Calculated properties

| Formula | Symmetry | System | Theory | Result |
|---|---|---|---|---|
| orthorhombic PtPd4Cu3 | Pmma | Va_Pt[0], periodic cell with 32 atoms | PBEsol | density of states within about 0.4 eV of the Fermi level 0.999 states/eV per atom |
| orthorhombic ScZnSn (1 0 0) surface | Pnma | 13.3-Å-thick slab | r²SCAN+D3(BJ)-ATM | work function 4.39 eV |
| tetragonal ScRhPtSn (1 0 0) surface | I-4m2 | 4.2-Å-thick slab | HSE06 | theoretical band gap 0.00 eV |
| monoclinic LaPd2F8 | C2/m | Ag_Pd, sublattice concentration 1/6 | HSE06 | substitution energy 1.41 eV |